{"compound": "Ce3AgGeS7", "space_group": "#173", "system": "at 600 K", "method": "r2SCAN", "phonon thermal conductivity in the a direction inside one 100 nm grain [W/mK]": 0.67, "κL along b in a single 100 nm grain [W/mK]": 0.67, "intragrain lattice thermal conductivity along c for a grain size of 100 nm [W/mK]": 1.2}